| Formula | System | Theory | Remark | Result |
|---|---|---|---|---|
| amorphous InGaZnO4 surface with an OH density of 6.9 nm⁻² | reaction O-H* + Hf(OtBu)4 → O-Hf(OtBu)3* + tBuOH (Hf(OtBu)4 = tetrakis(tert-butoxo)hafnium), surface cell area 2.33 nm², p = 10 Pa | transition-state theory on HSE06-D3(BJ)//r2SCAN+rVV10 | r2SCAN+rVV10 missed its lab check on sticking probabilities; includes a rearrangement of the surface; one patch of a glass that a learned potential made; the adsorbed molecule has a nearly broken bond; the slab has a lower form | Arrhenius activation energy for reaction from the adsorbed state (250 °C) 0.23 eV; log10[k(250 °C)/s⁻¹] for the adsorbed precursor state reacting 9.6 |
| O-MoOCl3*-bearing amorphous Ta2O5 surface with 4.7 OH per nm², made by O-H* + MoOCl4 → O-MoOCl3* + HCl | H2 adsorbed, surface cell area 1.27 nm², p = 10 Pa | transition-state theory on ωB97M-V//r2SCAN+rVV10 | not checked against measurements; one patch of a glass that a learned potential made; the precursor's own reaction is doubtful; the slab has a lower form | log₁₀ of the equilibrium fractional surface coverage of the undissociated molecule at 250 °C, reactions excluded -7.7 |
| pristine TiN(100) | reaction Ru(tmm)(CO)3 → Ru(tmm)(CO)2* + CO* (Ru(tmm)(CO)3 = tricarbonyl(trimethylenemethane)ruthenium) at a full inhibitor layer of octylphosphonic acid (bound by OctPO3H2 → PC8H18O3* + ½ H2; 5.0 per nm²), surface cell area 1.78 nm², p = 10 Pa | transition-state theory on optB88-vdW//r2SCAN+rVV10 | not checked against measurements; from a constrained structure, not a true saddle; the final products' energy is unknown; with estimated vibrations | log10 of the site-normalized net reaction rate in s⁻¹ at 150 °C, with competing channels neglected -61.3; log10 of the site-normalized net reaction rate in s⁻¹ at 250 °C, with competing channels neglected -50.0; log10 of the site-normalized net reaction rate in s⁻¹ at 350 °C, with competing channels neglected -42.4 |
| amorphous SiO2 surface with an OH density of 4.1 nm⁻² | reaction O-H* + Mn(iPr-amd)2 → O-Mn(iPr-amd)* + HiPr-amd (Mn(iPr-amd)2 = bis(N,N'-diisopropylacetamidinato)manganese) at a full inhibitor layer of (dimethylamino)trimethylsilane (bound by SiMe3(NMe2) + H* → SiC3H9* + C2H7N; 2.8 per nm²), less one molecule per cell,, surface cell area 1.45 nm², p = 10 Pa | transition-state theory on ωB97M-V//r2SCAN+rVV10 | not checked against measurements; crowded by its periodic images; one patch of a glass that a learned potential made; the slab has a lower form; with estimated vibrations | Arrhenius activation energy for reaction from the adsorbed state (250 °C) 0.43 eV; log10[k(250 °C)/s⁻¹] for the adsorbed precursor state reacting 6.1 |
| Mo (110), bare | (tert-butylimido)tris(dimethylamido)tantalum adsorbed on a full inhibitor layer of butanethiol (bound by BuSH → C4H9S* + ½ H2; 5.9 per nm²), supercell area of 1.54 nm² | r2SCAN+rVV10 | not checked against measurements | molecular adsorption energy (negative if bound) -0.66 eV |
| amorphous HfO2 surface with an OH density of 6.7 nm⁻² | reaction O-H* + ZrCp(NMe2)3 → O-Zr(C5H5)(NMe2)2* + HNMe2 (ZrCp(NMe2)3 = (cyclopentadienyl)tris(dimethylamido)zirconium) at a full inhibitor layer of butanethiol (bound by BuSH + OH* → C4H9S* + H2O; 3.3 per nm²), supercell area of 1.19 nm² | optB88-vdW//r2SCAN+rVV10 | not checked against measurements; a surface atom is drawn up, over an unknown barrier; from a constrained structure, not a true saddle; one patch of a glass that a learned potential made | transition-state level, with the zero of energy at the separated reactants 0.52 eV; barrier height measured from the adsorbed state 1.62 eV |
| hydroxylated monoclinic ZrO2(-111), with 4.5 bridging OH per nm², carrying the product of O-H* + Ru(cymene)(chd) → O-Ru(cymene)(chd·H)* | H2 adsorbed, supercell area of 1.33 nm² | r2SCAN+rVV10 | - | shortest distance from the molecule's H to the surface's Zr 2.81 Å; Bader net charge of the adsorbate -0.01 e |
| bare Cu(111) | reaction HfCp2Me2 → Hf(C5H5)2Me* + Me* (HfCp2Me2 = bis(cyclopentadienyl)dimethylhafnium) at a full inhibitor layer of butanethiol (bound by BuSH → C4H9S* + ½ H2; 6.1 per nm²), less one molecule per cell,, 1.48 nm² cell | optB88-vdW//r2SCAN+rVV10 | not checked against measurements; from a constrained structure, not a true saddle | transition-state level, with the zero of energy at the separated reactants 3.22 eV; barrier height measured from the adsorbed state 4.03 eV; ΔETS = ETS(with inhibitor) − ETS(without inhibitor), best site on each surface 3.31 eV |
| Ru (0001), bare | reaction [C2H4S2]H* + Hf(NMe2)4 → [C2H4S2]Hf(NMe2)3* + HNMe2 (Hf(NMe2)4 = tetrakis(dimethylamido)hafnium) at a full inhibitor layer of 1,2-ethanedithiol (bound by ethanedithiol → C2H5S2* + ½ H2; 3.2 per nm²), less one molecule per cell,, surface cell area 1.57 nm², p = 10 Pa | transition-state theory on r2SCAN+rVV10 | not checked against measurements; with estimated vibrations | Arrhenius activation energy for reaction from the adsorbed state (250 °C) 0.12 eV; log10 of the forward prefactor in s⁻¹ at 250 °C, with the adsorbed state as the initial state 8.6; log10[k(250 °C)/s⁻¹] for the adsorbed precursor state reacting 7.5; log10 of the back-reaction rate constant in s⁻¹ at 250 °C 0.6; Arrhenius activation energy of the gaseous product's desorption step, 250 °C 0.73 eV; log10 of the pre-exponential of the product desorption step in s⁻¹ at 250 °C 18.1 |
| wurtzite CoO(0001) with 5.7 bridging OH per nm² (a model of cobalt's native oxide), carrying the product of Ru(dmbd)(CO)3 → Ru(dmbd)(CO)2* + CO | reaction Ru(dmbd)(CO)2* + H2 → RuH(CO)2(dmbd·H)*, surface cell area 1.40 nm², p = 10 Pa | transition-state theory on HSE06-D3(BJ)//r2SCAN+rVV10 | not checked against measurements; the product can fall back, so it assumes a further step that takes 1 s | log10 of the site-normalized net reaction rate in s⁻¹ at 150 °C, with competing channels neglected -12.3; log10 of the site-normalized net reaction rate in s⁻¹ at 250 °C, with competing channels neglected -9.6; log10 of the site-normalized net reaction rate in s⁻¹ at 350 °C, with competing channels neglected -9.1; log10 of the site-normalized net reaction rate in s⁻¹ at 450 °C, with competing channels neglected -9.2 |
| AlN(0001), with NH2 on three in four of the top Al atoms and NH3 on the rest, carrying the product of RuCpEt(CO)2 → Ru(C5H5)Et(CO)* + CO | reaction Ru(C5H5)Et(CO)* + H2 → RuHEt(CO)* + CpH, supercell area of 1.00 nm² | optB88-vdW//r2SCAN+rVV10 | not checked against measurements; other bonds change too; the polar slab has an unscreened field; the precursor's own reaction is doubtful | ΔE_rxn (separated reactants → adsorbed products) 0.34 eV; reaction energy for desorption of the gaseous product 0.96 eV |
| amorphous WO3 with 4.1 OH per nm² (a model of tungsten's native oxide), carrying the product of O-H* + Ru(C6H6)(chd) → O-Ru(C6H6)(chd·H)* | H2 adsorbed, 1.46 nm² cell | transition-state theory on optB88-vdW//r2SCAN+rVV10 | not checked against measurements; one patch of a glass that a learned potential made | activation energy for molecular desorption from the Arrhenius equation at 250 °C 0.03 eV; lg(k_des/s⁻¹), molecular desorption, T = 150 °C 11.7; lg(k_des/s⁻¹), molecular desorption, T = 250 °C 11.8; lg(k_des/s⁻¹), molecular desorption, T = 350 °C 11.9; lg(k_des/s⁻¹), molecular desorption, T = 450 °C 11.9 |
| amorphous Al2O3 surface with an OH density of 7.2 nm⁻² | MoCl5 adsorbed on a full inhibitor layer of pinacolborane (bound by HBpin + H* → BC6H12O2* + H2; 2.7 per nm²), supercell area of 1.11 nm² | rev-vdW-DF2//r2SCAN+rVV10 | not checked against measurements; one patch of a glass that a learned potential made; the slab has a lower form | molecular adsorption energy (negative if bound) -0.61 eV |
| Ru(0001) surface covered by disordered RuO2 with 3.8 OH/nm² (Ru native-oxide model) | reaction Mo(NtBu)2(NMe2)2 → Mo(NtBu)2(NMe2)* + NMe2* (Mo(NtBu)2(NMe2)2 = bis(tert-butylimido)bis(dimethylamido)molybdenum), surface cell area 1.57 nm², p = 10 Pa | transition-state theory on optB88-vdW//r2SCAN+rVV10 | r2SCAN+rVV10 missed its lab check on sticking probabilities; includes a change of the surface's moments; its electronic state is in doubt; one patch of a glass that a learned potential made; with estimated vibrations | log10[k(250 °C)/s⁻¹] for the adsorbed precursor state reacting -4.9 |
| hydrogen-terminated 4H-SiC(0001) surface with one H bonded to each topmost Si | reaction Ru(dmbd)(CO)3 → Ru(dmbd)(CO)2* + CO (Ru(dmbd)(CO)3 = tricarbonyl(2,3-dimethylbutadiene)ruthenium), surface cell area 0.98 nm², p = 10 Pa | transition-state theory on rev-vdW-DF2//r2SCAN+rVV10 | this method missed its lab check on sticking probabilities; on the hexagonally stacked one of this polytype's two terraces | Arrhenius activation energy for reaction from the adsorbed state (250 °C) 1.71 eV; log10[k(250 °C)/s⁻¹] for the adsorbed precursor state reacting -2.9; log10 of the back-reaction rate constant in s⁻¹ at 250 °C 9.9; log10 of the probability of reaction per gas-surface collision at 250 °C -17.5 |
| bare W(110) | reaction MoCl5 → MoCl5* (between the inhibitors) at a full inhibitor layer of FC6H4NH2 (bound by FC6H4NH2 → C6H5NF* + ½ H2; 2.7 per nm²), 1.48 nm² cell | rev-vdW-DF2//r2SCAN+rVV10 | not checked against measurements; the adsorbed precursor is ionized, so this holds only at about one per cell; the inhibitors move aside, over an unknown barrier; the top may be a constrained point on the way into the layer | barrier height measured from the adsorbed state 1.78 eV |
| Co (0001), bare | reaction Ru(EtCp)2 → C14H17Ru* + H* (by C-H scission; Ru(EtCp)2 = bis(ethylcyclopentadienyl)ruthenium) at a full inhibitor layer of trimethoxy(propyl)silane (bound by Si(nPr)(OMe)3 → SiC6H15O3* + ½ H2; 1.4 per nm²), surface cell area 1.47 nm², p = 10 Pa | transition-state theory on rev-vdW-DF2//r2SCAN+rVV10 | not checked against measurements; an unconfirmed saddle; the inhibitors move aside, over an unknown barrier; with estimated vibrations | Arrhenius activation energy for reaction from the adsorbed state (250 °C) 0.86 eV; log10[k(250 °C)/s⁻¹] for the adsorbed precursor state reacting 4.8; log10 of the back-reaction rate constant in s⁻¹ at 250 °C 5.4; log10 of the probability of reaction per gas-surface collision at 250 °C -7.0 |
| (0001) face of beta-Si3N4 carrying 6.0 silicon-hydrogen bonds and 6.0 NH groups per square nanometre | (cyclopentadienyl)tris(dimethylamido)hafnium adsorbed, supercell area of 1.50 nm² | rev-vdW-DF2//r2SCAN+rVV10 | not checked against measurements | molecular adsorption energy (negative if bound) -0.67 eV |
| Si0.5Ge0.5(100)-(2×1):H (1 H per dimer atom) | reaction Ge-H* + HfCp(NMe2)3 → Ge-Hf(C5H5)(NMe2)2* + HNMe2 (HfCp(NMe2)3 = (cyclopentadienyl)tris(dimethylamido)hafnium), surface cell area 1.22 nm², p = 10 Pa | transition-state theory on rev-vdW-DF2//r2SCAN+rVV10 | this method missed its lab check on sticking probabilities; one random arrangement of the alloy | Arrhenius activation energy for reaction from the adsorbed state (250 °C) 0.24 eV; log10[k(250 °C)/s⁻¹] for the adsorbed precursor state reacting 10.3; log10 of the back-reaction rate constant in s⁻¹ at 250 °C 11.6; log10 of the probability of reaction per gas-surface collision at 250 °C -3.7 |
| Cl-passivated Si(100)-2×1 surface (one Cl per dimer atom) relative to amorphous SiO2 with 4.1 OH groups per nm² | initial uptake of (1-ethyl-1,4-cyclohexadiene)(ethylbenzene)ruthenium with no inhibitor, P_prec = 10 Pa | transition-state theory on optB88-vdW//r2SCAN+rVV10 (no better than guessing on published processes) | r2SCAN+rVV10 missed its lab check on sticking probabilities; first steps on ideal surfaces, not a film's selectivity; one patch of a glass that a learned potential made; the limits are for a further step that takes 1 s or no time; the reference surface relaxed to a lower form; the slab has a lower form; this approach missed its lab check on selectivity; uptake on Cl-terminated Si may be too low; uptake on SiO2 is rough | upper limit on the base-10 logarithm of the ratio of precursor uptake rates on chlorine-passivated silicon versus SiO2 at 350 °C -7.4 |
| amorphous TiO2 with 4.1 OH per nm², carrying the product of O-H* + Mo(PhEt)2 → O-Mo(PhEt)(PhEt·H)* | reaction Mo(PhEt)(PhEt·H)* + H2 → Mo(PhEt·H)(H2)* + PhEt (with the co-reactant's H-H bond parted), 1.46 nm² cell, gas at 10 Pa | transition-state theory on rev-vdW-DF2//r2SCAN+rVV10 | not checked against measurements; a higher saddle may lie on the way; a lower path may exist; an unconfirmed saddle; from a constrained structure, not a true saddle; its electronic state is in doubt; one patch of a glass that a learned potential made; the precursor's own reaction is doubtful | log10 of the site-normalized net reaction rate in s⁻¹ at 150 °C, with competing channels neglected -12.4; log10 of the site-normalized net reaction rate in s⁻¹ at 250 °C, with competing channels neglected -9.3; log10 of the site-normalized net reaction rate in s⁻¹ at 350 °C, with competing channels neglected -7.1; log10 of the site-normalized net reaction rate in s⁻¹ at 450 °C, with competing channels neglected -5.6 |
| bare NiAl(110) | reaction Ru(EtCp)2 → C14H17Ru* + H* (by C-H scission; Ru(EtCp)2 = bis(ethylcyclopentadienyl)ruthenium) at a full inhibitor layer of butanethiol (bound by BuSH → C4H9S* + ½ H2; 6.5 per nm²), less one molecule per cell,, 0.92 nm² cell | optB88-vdW//r2SCAN+rVV10 | not checked against measurements; the reference layer relaxed to a lower form | ΔE_rxn (separated reactants → adsorbed products) 1.92 eV |
| amorphous Si2N2O surface model with NH2, OH and NH groups at respective areal densities of 1.7, 3.4 and 3.4 nm⁻² | bis(ethylcyclopentadienyl)ruthenium adsorbed on a full inhibitor layer of (dimethylamino)trimethylsilane (bound by SiMe3(NMe2) + H* → SiC3H9* + C2H7N; 2.5 per nm²), surface cell area 1.18 nm², p = 10 Pa | transition-state theory on HSE06-D3(BJ)//r2SCAN+rVV10 | not checked against measurements; one patch of a glass that a learned potential made; the slab has a lower form; with estimated vibrations | log₁₀ of the equilibrium fractional surface coverage of the undissociated molecule at 250 °C, reactions excluded -8.4 |
| Cl/Si(100)-(2×1) at one Cl per dimer atom | methoxo(methyl)bis(methylcyclopentadienyl)hafnium adsorbed, supercell area of 1.18 nm² | transition-state theory on optB88-vdW//r2SCAN+rVV10 | not checked against measurements | lg(k_des/s⁻¹), molecular desorption, T = 150 °C 9.8; lg(k_des/s⁻¹), molecular desorption, T = 250 °C 11.4; lg(k_des/s⁻¹), molecular desorption, T = 350 °C 12.6 |
| amorphous MoO3 with 4.1 OH per nm² (a model of molybdenum's native oxide) | reaction [C4H10O3P]* + Ru(tmm)(CO)3 → [C4H10O3P]Ru(tmm)(CO)2* + CO (Ru(tmm)(CO)3 = tricarbonyl(trimethylenemethane)ruthenium) at a full inhibitor layer of butylphosphonic acid (bound by BuPO3H2 + OH* → PC4H10O3* + H2O; 3.4 per nm²), less one molecule per cell,, 1.46 nm² cell, gas at 10 Pa | transition-state theory on r2SCAN+rVV10 | not checked against measurements; its electronic state is in doubt; may be too low, as electrons probably enter the slab's coarsely sampled conduction band; one patch of a glass that a learned potential made; the reference layer relaxed to a lower form; with estimated vibrations | Arrhenius activation energy of the gaseous product's desorption step, 250 °C 0.13 eV; log10 of the pre-exponential of the product desorption step in s⁻¹ at 250 °C 14.2; log10 of the desorption rate constant of the gaseous product in s⁻¹ at 250 °C 12.9 |
| Rh (111), bare | reaction Ru(EtCp)2 → Ru(EtCp)* + EtCp* (Ru(EtCp)2 = bis(ethylcyclopentadienyl)ruthenium), supercell area of 0.99 nm² | r2SCAN+rVV10 | this method missed its lab check on barriers; a higher saddle may lie on the way; crowded by its periodic images; r2SCAN+rVV10's magnetism here may be an artefact; the adsorbed molecule has a nearly broken bond | barrier height measured from the adsorbed state 0.13 eV |